DFT results

Compound; Space group; Theory; Remark; E_f [eV atom⁻¹]
ordered CsRhSe0.5S1.5; No. 8; r2SCAN+SOC; doubtful: it includes the strain energy of another functional's geometry; -0.9
TlLaCu2Cl6; R-3; DFT-r2SCAN; -; -1.5
Al10 As1 Ga2 P7 Sb4; No. 8; PET-MAD-S 1.6 (machine-learned potential); -; -0.5
Nb2TaMo2W4; C2/m; DFT-PBEsol; -; -0.1
ordered Mg0.25Zn0.75S0.5Se0.5; No. 6; DFT-PBEsol; -; -0.9
F1 O7 Ta3; No. 65; DFT-HSE06; -; -3.0
Ga4 Ir1 Rh2 Sr1; No. 166; BLYP; doubtful: it includes the strain energy of another functional's geometry; -0.4
IrAl3; Pnma; DFT-PBEsol; -; -0.7